- rhombohedral ThOsH6 (R-3m, no. 166), at p = 2 GPa: GGA-PBEsol static dielectric constant ε0 39
- tetragonal Al2Se5 (I4/m, no. 87): SevenNet-0 (machine-learned potential) elastic modulus C44 16.09 GPa, highest zone-center phonon frequency of the computed cell 365.6 cm^-1, Poisson's ratio from the Hill-averaged bulk and shear moduli 0.176, longitudinal wave velocity of the polycrystalline aggregate 2.921 km s⁻¹, polycrystalline transverse sound velocity 1.831 km s⁻¹, Debye temperature ΘD from the average sound velocity 201.6 K
- rhombohedral iridium(III) fluoride (R-3c, no. 167): DD-r2SCANH calculated band-gap energy 3.1 eV
- tetragonal CaClAt (P4/nmm, no. 129): r2SCAN+D3(BJ)-ATM V/N 30 Å³/atom
- tetragonal ordered ZnS0.75Se0.25 (P-4m2, no. 115): r2SCAN+D3(BJ) static dielectric constant ε0 9
- monoclinic PdNb2Se6 (C2/m, no. 12): HISS density of electronic states g(E) within roughly 0.2 eV on either side of the Fermi level 0.141 states/eV per atom
- rhombohedral ZrTaFeAl3 (R3m, no. 160): PET-OMat-S (machine-learned potential) softest optical mode frequency at q = 0 (negative if unstable) 68.18 cm^-1
- AgAlO2 (Pna21), -1.2% biaxial strain in the (001) plane: r²SCAN softest optical mode frequency at q = 0 (negative if unstable) 51.36 cm^-1, average ε∞ 3.881, directionally averaged long-wavelength refractive index 1.970
- orthorhombic FrAgS (Cmcm, no. 63): GAM average ε∞ 4.018, directionally averaged long-wavelength refractive index 2.005
- SrRuGa3 (I4mm): rev-vdW-DF2 density of electronic states g(E) within roughly 0.2 eV on either side of the Fermi level 0.561 states/eV per atom
- tetragonal ordered CdSe0.2Te0.8 (I-4m2, no. 119): GGA-PBEsol softest optical mode frequency at q = 0 (negative if unstable) 29.22 cm^-1, lattice thermal conductivity at room temperature, averaged over x, y and z 4.109 W/m-K, in-plane (⊥ c) lattice thermal conductivity at room temperature 4.389 W/m-K, average lattice thermal conductivity of the isotopically pure crystal at room temperature 4.157 W/m-K
- orthorhombic YPd (Cmcm, no. 63): MS-PBEl enthalpy of formation -0.9 eV/atom [experiment: YPd (phase not stated): formation enthalpy = -190 kJ/mol (298 K, high temperature calorimetry)]